Crystal	Space group	Case	Theory	Remark	Specific surface energy [J m⁻²]
Ta2NiOs3Rh2	P-4m2	(111) surface, no spin	r²SCAN	-	3.04
tetragonal NdOsGeSi2(112) surface	I4mm	-	r²SCAN	-	1.49
CuAu-I Ga0.5Al0.5As(100) surface	-	-	r²SCAN	-	0.79
Si2ON2	Cmc21	(100) surface	r²SCAN	-	2.72
NdMnTi2O6	P42/nmc	(100) surface	r²SCAN	-	1.38
rhombohedral Ag3ScSb2S6(10-11) surface	R-3	-	r²SCAN	may be polar	0.59
SrB2C2	I4/mcm	(101) surface	r²SCAN	-	1.23
orthorhombic RhGeP(001) surface	Pmn2_1	-	r²SCAN	-	1.41